PBE gives LiSi2B in I-42d a density ρ of 2.31 g/cm^3, a formation energy ΔE_cp relative to the most competing phases of 93 meV/atom, an atomization energy per atom of 4.30 eV per atom and a DOS at E_F of 0.08 per eV per atom.